First-principles data

Q: What does BEEF-vdW give for monoclinic Ga3Te4 (C2/m) (remark: doubtful: it includes the strain energy of another functional's geometry)?
A: The E_form is -0.18 eV/atom.

Q: What does DFT-LDA give for trigonal VSn2PtSe8 (P-3m1) (remark: doubtful: it includes the strain energy of another functional's geometry)?
A: The E_form is -0.38 eV/atom.

Task: estimate the WC result for monoclinic Cd2SnZn2Te5 (Cm) (Cm ordered phase, 53% dissimilar pairs) (remark: doubtful: it includes the strain energy of another functional's geometry).
Answer: E_form -0.20 eV/atom

Q: What does r2SCAN meta-GGA give for tetragonal cobalt digermanide (CoGe2) (P4_2/mnm)?
A: The E_form is 0.06 eV/atom.

Q: What does r2SCAN meta-GGA give for cubic TiIrCuIn (F-43m)?
A: The E_form is -0.42 eV/atom.

Task: estimate the WC result for monoclinic Ni3Al5 (C2/m) (remark: doubtful: it includes the strain energy of another functional's geometry).
Answer: E_form -0.41 eV/atom

Q: What does GGA-PBEsol give for tetragonal BaZnIn6 (P4/mmm)?
A: The E_form is -0.23 eV/atom.

In the lab, NbO2 (I41/a) shows a formation enthalpy of -799.3 kJ/mol (298 K).
Q: What does MACE-MPA-0 (machine-learned potential) give for orthorhombic niobium dioxide (NbO2) (Pbca)?
A: The E_form is -2.56 eV/atom.

Q: What does rMS-RPBEl give for trigonal PbSi9C2 (P3m1) (remark: doubtful: it includes the strain energy of another functional's geometry)?
A: The E_form is 0.72 eV/atom.

Task: estimate the HSE06 hybrid DFT result for Cd3Hg5S7Se (P3m1) (remark: doubtful: it includes the strain energy of another functional's geometry).
Answer: E_form -0.42 eV/atom

Task: estimate the r2SCAN meta-GGA result for TiNi6Si (P4/mmm).
Answer: E_form -0.45 eV/atom

Task: estimate the GGA-PBEsol result for tetragonal YTiPt6 (P4/mmm).
Answer: E_form -0.95 eV/atom

Q: What does GGA-PBEsol give for monoclinic Ca2N2S (C2/c)?
A: The E_form is -1.22 eV/atom.

Task: estimate the HSE06 hybrid DFT result for Mg6GaAl (P4/mmm).
Answer: E_form -0.04 eV/atom

Task: estimate the GGA-PBEsol result for In2Ga2BAs5 (C2) (remark: doubtful: it relaxed to a cell whose proportions differ from the given one's by over 8%).
Answer: E_form -0.04 eV/atom

Task: estimate the GGA-PBEsol result for tetragonal LaV2Si2C (P4/mmm).
Answer: E_form -0.65 eV/atom

Q: What does MACE-MPA-0 (machine-learned potential) give for cubic VCu7 (Fm-3m)?
A: The E_form is 0.15 eV/atom.

Q: What does rVV10 give for rhombohedral PtNi3Se6 (R3)?
A: The E_form is -0.22 eV/atom.

Q: What does optB88-vdW give for trigonal Si9C7 (P3m1) (remark: doubtful: it includes the strain energy of another functional's geometry)?
A: The E_form is 0.52 eV/atom.

Task: estimate the PET-MAD-S 1.6+D3(BJ) (machine-learned potential) result for MgPbHg2Te4 (I-42m).
Answer: E_form -0.39 eV/atom

Task: estimate the GGA-PBEsol result for tetragonal GePtO4 (I4_1md).
Answer: E_form -1.19 eV/atom

Task: estimate the r2SCAN meta-GGA result for Ge3Si3C4 (Imm2).
Answer: E_form 0.30 eV/atom

Q: What does r2SCAN+rVV10 give for CsTaBr3 (P63/mmc) (remark: doubtful: it includes the strain energy of another functional's geometry)?
A: The E_form is -1.29 eV/atom.

Q: What does GGA-PBEsol give for Y2FeAl4Ge2 (I4/mmm)?
A: The E_form is -0.64 eV/atom.